According to r²SCAN, the (111) surface plane of lead selenide (PbSe) (Fm3̄m, no. 225) (complementary Se and Pb terminations from cleaving a 1.78 Å interplanar gap, 17.8 Å slab, geometry optimized with 1×1 periodicity) (remark: may depend on the slab's thickness; on a k-mesh that may miss the band edges) has a calculated slab bandgap with surface states of 0.00 eV.
At the r²SCAN level, the recoil ejection of F from the surface of H/Si(100)-(2×1) (1 H per dimer atom) + HF (3.4 nm⁻²) (F recoil perpendicular to and away from the surface, outermost site, 1 F–Si surface bond, cell area 1.18 nm², 0 K) (remark: on a coarse k-mesh that may miss the band edges) shows a calculated VBM–CBM gap of the slab before the recoil kick of 1.89 eV.
At the r²SCAN level, the Si₃N₄(112̄1) surface (P6₃/m, no. 176) (β-Si3N4-type structure, 13.8 Å slab, relaxed in the 1×1 cell, a corrugated cut whose sides interlock by 0.52 Å, with Si outermost on both sides) (remark: a lower structure may be missing; may depend on the slab's thickness; on a k-mesh that may miss the band edges) shows a calculated slab bandgap with surface states of 2.87 eV.
According to r²SCAN, the recoil ejection of F from the surface of hydroxylated monoclinic HfO2(-111), with 2.3 terminal OH and 2.3 bridging OH per nm², then modified (OH replaced by F: 3.1 per nm²) (kick along the outward normal to the F atom, which has 2 F-Hf bonds to the surface and lies 0.81 Å below the highest atom, 1.31 nm² cell at 0 K) (remark: on a coarse k-mesh that may miss the band edges) has a calculated VBM–CBM gap of the slab before the recoil kick of 4.91 eV.